First-principles data

crystal & space group & case & method & remark & result \\
\hline
gas-phase reaction MoOI3 → MoOI2 + I & - & - & RPBE//PBE0-D3(BJ) & not checked against measurements & reaction enthalpy at 298 K 200.9 kJ/mol \\
tetragonal (P42/nmc) Hf0.5Zr0.5O2 with Si on 6.25% of the cation sites & - & clamped to the polar phase's (001) plane at -1% biaxial strain, in its own lowest orientation, one quasi-random Hf15Zr15Si2O64 cell & LDA & not checked against measurements; the tetragonal cell is distorted, and is tetragonal only on average & shortest edge of the pseudocubic cell 4.929 Å; middle edge of the pseudocubic cell 5.024 Å; longest edge of the pseudocubic cell 5.174 Å \\
β-Ga2O3 & C2/m, no. 12 & P_i diffusion, path: the lowest for long-range travel along one line, charge +3 & r²SCAN & not checked against measurements & lowest principal value of the saddle's elastic dipole less the ground state's orientation average (positive if it expands the crystal) -16.0 eV; middle principal value of the saddle's elastic dipole less the ground state's orientation average (positive if it expands the crystal) -10.5 eV; highest principal value of the saddle's elastic dipole less the ground state's orientation average (positive if it expands the crystal) 0.0 eV \\
β-Si3N4 & - & complex formed by H at an interstitial site and a Si-on-N antisite, q = +1, S = 1/2, 3-fold coordinated N site with a mean Si–N distance of 1.74 Å, approximate Cs symmetry & PBEsol on HSE06 geometries & this charge is never the stable one & net spin on all the H atoms 0.00 electrons; net spin on all the N atoms 0.41 electrons; net spin on all the Si atoms 0.58 electrons \\
antipolar o-ZrO2 (100) film (Pbca, freestanding, 6 cation layers thick) & - & NH3 adsorbed on both surfaces at 1 per 27 Å² each, indexed to lattice parameters 10.1, 5.3 and 5.1 Å & r2SCAN+rVV10 & not checked against measurements; sensitive to the arrangement of H; the k-mesh can miss a band edge & electron affinity (from the bulk band edge, mean of both faces) 1.42 eV \\
intermetallic Al3Sc & Pm-3m, no. 221 & Ta at the Al position, chemical-potential range limited by precipitation of the pure elements or by vacancies forming spontaneously, without other compounds as competing phases & r²SCAN & not checked against measurements & solution energy (Al-rich, Ta from bulk Ta) 1.23 eV; solution energy (Sc-rich, Ta from bulk Ta) 0.58 eV \\
interstitial H in amorphous In-Ga-O with an In/Ga atomic ratio of 3/1 & - & charge -1 (hydroxyl), O–In bond lengths 2.14 and 2.31 Å, H to next O 2.55 Å & r²SCAN & a learned potential made the glass; this method's wavenumbers just missed their lab check & harmonic O-H stretch wavenumber 3711 cm-1; O-H bond length 0.968 Å; Bader charge of H 0.57 e \\
gas-phase dissociative ionization e⁻ + SeCl(SMe) → SeCl⁺ + SMe + 2 e⁻ & - & - & CCSD(T)//ωB97X-D3(BJ) & not checked against measurements & thermochemical threshold energy at 0 K 11.75 eV \\
amorphous oxide of In and Ga in the atomic ratio 1:1 & - & H atom (neighbours Ga at 1.64 Å (which has 4 O), In at 1.80 Å (5 O); nearest O at 2.31 and 2.56 Å) at interstitial H (charge -1; as H on metal; nearest metals Ga at 1.6 Å, In at 1.8 Å, Ga at 3.3 Å, In at 3.3 Å and In at 3.5 Å) & r²SCAN & such values missed their lab check, which had only other elements; a learned potential made the glass; usually not the lowest form at this charge; includes a lasting rearrangement of the glass & quadrupole coupling C_Q of ²H 0.105 MHz; field-gradient asymmetry η 0.09 \\
cristobalite-like GeSe2 & I-42d, no. 122 & In at the Ge position, each chemical potential set to the energy per atom of the pure element & r2SCAN+rVV10 with HSE06 band edges & not checked against measurements & formation energy with Fermi level in mid gap -0.53 eV; most stable charge with Fermi level in mid gap -1 e \\
bare TiN(100) & - & surface Ti atom (bonded to 5 N, and to O of the adsorbate; 0.1 Å above the adsorbate-free surface's top heavy atom; one of 2 alike) beside the adsorbed product of the step MoO2Cl* → MoO2* + Cl* (earlier: MoO2Cl2 dissociates at its bond to Cl), coverage 0.86 per nm² & PBEsol ΔSCF on r2SCAN+rVV10 geometries & its lab check passed, but had no case like this; the product may have lower forms & core-level Ti 2p3/2 binding-energy shift (relative to the substrate's own line) 0.38 eV \\
aqueous cleavage of the Si-N bond of Si(NH2)2(OH)-NHSiH3 (a cluster model of silicon nitride) by HO2⁻ (keeping its O-O bond) & - & microsolvated by 3 extra waters, 1 mol/L etchant, associative route & ωB97M-V/SMD//B3LYP-D4 & this method missed its lab check & electronic energy of the reactant complex relative to the separated reactants -62.8 kJ/mol; electronic energy of the first transition state relative to the separated reactants (Si-O forms) -21.2 kJ/mol; electronic energy of the first intermediate relative to the separated reactants (adduct) -72.3 kJ/mol; electronic energy of the second transition state relative to the separated reactants (H transfer) -31.3 kJ/mol; electronic energy of the second intermediate relative to the separated reactants (adduct) -33.8 kJ/mol; electronic energy of the third transition state relative to the separated reactants (Si-N breaks) -21.7 kJ/mol \\
the reaction Si(CH3)(OCH(CH2N(CH3)2)(CH3))* → dmap* + SiCH3* on Cu(111) & - & dmap: 1-dimethylamino-2-propoxide & harmonic transition-state theory on RPBE//rev-vdW-DF2 & - & log10 of the forward rate constant in s⁻¹ (200 °C) -1.9; log10 of the forward rate constant in s⁻¹ (300 °C) 0.7; log10 of the forward rate constant in s⁻¹ (400 °C) 2.5; log10 of the backward rate constant in s⁻¹ (300 °C, per site at unit coverages) 7.1 \\
F-terminated Si(111) with one F per top-layer Si atom & - & etch step (*Si)3SiF + H(g) → (*Si)2SiHF + *Si• (H• breaking the Si-Si back bond), in-plane supercell area: 1.15 nm2 & r2SCAN+rVV10 & not checked against measurements; its electronic state is in doubt & reaction energy (from the separated reactants to the product) -0.96 eV \\
a-Ta2O5 slab with 4.7 surface OH per nm² & - & tricarbonyl(trimethylenemethane)ruthenium adsorbed on a full inhibitor layer of ethanol (bound by EtOH + OH* → C2H5O* + H2O; 4.7 per nm²), 1.27 nm² periodic slab model & optB88-vdW//r2SCAN+rVV10 & not checked against measurements; one patch of a glass that a learned potential made; the slab has a lower form & molecular adsorption energy (negative if bound) -0.67 eV \\
the gas-phase reaction cyclo[C(CH2CH3)(SiH3)CHCHCHCH] → cyclo[C(SiH3)CHCHCHCH] + C2H5 & - & - & PBE0-D3(BJ) & - & reaction enthalpy at 298 K 286.8 kJ/mol; reaction entropy at 298 K and 1 bar 213 J/(mol K) \\